Simulation summary

At the r2SCAN+rVV10 level, BaPbI4 in C2/m shows a m*_DOS,h of 2.9 m₀, a hole effective density of states (Nv) at 300 K of 1.2e+20 cm^-3 and an energy spacing of the two uppermost valence bands of 0.26 eV. At the r2SCAN+rVV10 level, In2ZrS3 in P2_1/m shows an elastic constant C44 of 25.4 GPa, an elastic constant C55 of 15.6 GPa, an elastic constant C66 of 5.8 GPa, an elastic constant C15 of 6.5 GPa, an elastic constant C25 of -0.6 GPa and an elastic constant C35 of 8.1 GPa.